Simulation summary

| compound | symmetry | case | functional | EA [eV] |
|---|---|---|---|---|
| Mg3SbN | Pm-3m | (100) surface, ending in half a plane of MgSb over Mg2N, from the bulk band edges | HSE06 | 3.41 |
| Si2SeS3 | Cm | (40-1) surface, ending in S over S, from the bulk band edges | HSE06 | 3.27 |